Simulation summary

[PBEsol] Zn3CoN (P4/mmm): lattice constant a = 4.134 Å, lattice constant c = 3.596 Å, density = 7.270 g/cm³, mean distance to the nearest neighbour = 2.094 Å, mean distance from Co to its 2 nearest neighbours = 1.798 Å
[rVV10] WMo2O8 (P-3m1), +3% biaxial strain in the (0001) plane: density of states within about 0.4 eV of the Fermi level = 0.338 states/eV per atom, energy relative to the unstrained cell = 11.21 meV/atom, mean in-plane stress, positive in tension = 3.861 GPa
[PBEsol] orthorhombic perovskite lanthanum gallium oxide, under +2.4% shear between [100] and [010]: energy relative to the unstrained cell = 2.006 meV/atom, shear stress = 2.272 GPa
[AM05] MgHgO2 (R-3m), at 4 GPa: calculated band gap = 1.8 eV
[r2SCAN] Br5 Cl1 Cs2 Ru1 (I4mm, #107): volume = 34 Å³/atom
[r2SCAN+D3(BJ)-ATM] magnesium cadmium zinc telluride (MgCdZn2Te4) (R3m, #160): energy of formation = -0.6 eV/atom
[AM05] silver copper scandium selenide (AgCuSc2Se4) (I-42m, #121), ε_[001] = +1.5%, uniaxial: volume = 25 Å³/atom
[PBEsol] CsRbIn2Cl6 (Cm): bulk modulus = 7 GPa